Simulation summary

formula	space group	system	method	remark	result
N_O near the a-HfO2/a-InGa3Zn2O8 interface	-	2.3 Å into the a-InGa3Zn2O8 from interface 1	r²SCAN	one site in one model; a metastable level in HSE06; the glass itself may hold the carrier; includes a wider rearrangement of the stack; its depth differs with its charge; the same calculation in HSE06 missed its lab check	defect level (+4/+3) above EV of a-InGa3Zn2O8 1.49 eV
clean iridium (111) surface	-	ordered monolayer of the thiol C7H8S (R-SH → RS* + ½ H2, R = benzyl), 3.93 molecules/nm², 2 per cell	BEEF-vdW on rev-vdW-DF2 geometries	not checked against measurements	φ (uncoated substrate) 5.73 eV
reaction Co(Me-amd)* + H* → Co* + HMe-amd* on Co/Si-terminated CoSi2(110)	-	HMe-amd: N,N'-dimethylacetamidine, Me-amd: N,N'-dimethylacetamidinate	optB88-vdW//rev-vdW-DF2	this method puts whole depositions too far uphill	ΔE of reaction with adsorbates at infinite separation -0.31 eV
periodic bulk crystal of ZnCl2	Pna21	etch reaction ZnCl2(s) + H2O(g) → ZnCl(OH)(g) + HCl(g)	ωB97M-V//r²SCAN+rVV10	only r2SCAN+rVV10 has a lab check's verdict	energy change of the overall reaction per etched atom 2.56 eV
monoclinic ZrO2	P21/c, no. 14	Ni_{Zr}, charge -1, spin 1/2, about C1 symmetry, nucleus: O with 2 Zr at 2.01 to 2.09 Å and 1 Ni at 2.18 Å, 2.18 Å from the atom with the most spin	PBEsol on HSE06 geometries	-	¹⁷O isotropic hyperfine coupling constant -53.9 MHz; ¹⁷O dipolar hyperfine coupling T (A∥ = a_iso + 2T) -15.5 MHz; ¹⁷O nuclear quadrupole coupling e²Qq/h -2.81 MHz; net spin within the atom's Voronoi cell 0.101 electrons
amorphous GaZnO_x (Ga/Zn = 1/2)	-	Zn atom (neighbours O at 1.86, 1.99 and 2.07 Å; H at 1.67 Å; nearest metal Zn at 2.56 Å; 1.67 Å from the defect) at an O vacancy holding two H (charge 0; as two H on metals; the missing O was bonded to 1 Ga and 3 Zn; nearest metals Zn at 2.0 Å, Ga at 2.2 Å, Zn at 2.3 Å, Zn at 2.3 Å and Ga at 3.3 Å)	r²SCAN	such values missed their lab check; a learned potential made the glass	C_Q (e²qQ/h) of ⁶⁷Zn -26.4 MHz; asymmetry parameter of the nuclear quadrupole interaction 0.64
Al7BN8	Cm, no. 8	Pt_{i}, chemically ordered alloy	DD-RSH-CAM	a lower state may be missing; this method missed its lab check on levels	ZPL position for electron capture by a center of charge +1 3.98 eV; reorganisation energy λ for electron capture by a centre of charge +1 0.92 eV; average vibrational quantum for electron capture by a centre of charge +1 82 meV; lower limit on the Huang–Rhys factor for electron capture by a center of charge +1 11.3; classical ΔEb for nonradiative electron capture at charge +1 2.53 eV; peak photon energy emitted if electron capture by the +1 charge state is radiative 3.06 eV
unsupported 6-cation-layer Hf0.5Zr0.5O2 (-111) slab cleaved from the monoclinic P21/c phase	-	Hf/Zr alternating plane by plane, clean surfaces, 2 substitutional In at Hf sites with 1 O vacancy in a 44 Å² lateral cell, dopants in the second cation layer from the surface	LDA on r²SCAN+rVV10 geometries	the same calculation in r2SCAN+rVV10 missed its lab check; includes a move of the O vacancy to the surface	In dopant segregation energy referenced to the mid-film position, negative for favorable segregation -0.354 eV per In
a single Ga adatom on TiN(111), with a full layer of NH in the places of the next N	-	-	r²SCAN+rVV10	this method missed its lab check on metal adatoms; an idealized termination	E_ads (vs. isolated atom, negative = bound) -2.448 eV
HCl adsorbed on Si-terminated NbSi2(10-12) precovered with 5.2 Cl per nm²	-	lateral cell area: 1.53 nm²	RPBE//rev-vdW-DF2	the same calculation in rev-vdW-DF2 missed its lab check on clean surfaces	adsorption energy, with more negative values meaning stronger binding 0.00 eV; change in adsorption energy relative to the clean surface (positive = weaker binding) -0.02 eV
Si2CN4	Aea2, no. 41	Pt_{C}	HSE	-	closest platinum–nitrogen distance, charge state -2 1.79 Å; Δr(Pt) from the lattice site, q = -2 0.58 Å; closest platinum–nitrogen distance, charge state -3 1.94 Å; Δr(Pt) from the lattice site, q = -3 0.80 Å; closest platinum–nitrogen distance, charge state -4 1.99 Å; Δr(Pt) from the lattice site, q = -4 1.22 Å
S diffusion along the coincidence interface of Ir(111) with two sheets of graphene	-	matched at 13:16 surface cells, rotated by 13.9°, graphene strained by -0.5% and -0.5%	r²SCAN+rVV10	the same calculation in r2SCAN missed its lab check; an idealized interface	E(substitutional S) − E(most stable S state there) 1.15 eV; relative energy of the S interstitial or interstitialcy, referenced to the most stable S state there 0.00 eV
amorphous Ga-Zn oxide (Ga:Zn = 2:1)	-	O atom (bonded to 3 Ga and 1 Zn; 2.44 Å from the defect) at an O vacancy holding one H (charge -1; as H on metal; the missing O was bonded to 3 Ga; nearest metals Ga at 1.7 Å, Ga at 1.8 Å, Ga at 2.2 Å, Zn at 2.9 Å and Ga at 3.1 Å)	HSE06 on r²SCAN geometries	such values missed their lab check; a learned potential made the glass; metals trap two of the electrons	C_Q (e²qQ/h) of ¹⁷O -2.82 MHz
HfSiO4	I41/amd	P on Si's site next to Ti on Hf's site, charge -3, spin 1, about C1 symmetry, nucleus: O with 1 P at 1.56 Å and 1 Hf at 2.05 Å, 2.83 Å from the atom with the most spin	HSE	-	¹⁷O isotropic hyperfine coupling constant -11.8 MHz; ¹⁷O dipolar hyperfine coupling T (A∥ = a_iso + 2T) -2.21 MHz; ¹⁷O nuclear quadrupole coupling e²Qq/h -5.93 MHz; nuclear quadrupole coupling asymmetry η 0.11; net spin within the atom's Voronoi cell 0.034 electrons; PAW-sphere s spin population of the atom 0.003 electrons
clean niobium (110) surface	-	ordered monolayer of the carboxylic acid C7H6O2 (R-COOH → RCOO* + ½ H2, R = phenyl), 5.21 molecules/nm², 2 per cell	rev-vdW-DF2	this kind of calculation missed its lab check; such tilts were far too large; a carboxylate has bent over, and binds through its carbon too	average angle between the molecular tails and the surface normal 14 degrees
amorphous InZnO_x (In/Zn = 5/1)	-	In atom (bonded to 7 O; 3.60 Å from the defect) at an O vacancy (charge 0; the missing O was bonded to 1 In and 2 Zn; nearest metals Zn at 1.6 Å, Zn at 1.6 Å, In at 1.8 Å, In at 3.1 Å and In at 3.6 Å)	LAK on r²SCAN geometries	such values missed their lab check, which had only other elements; a learned potential made the glass	¹¹⁵In NMR quadrupolar coupling parameter C_Q -259 MHz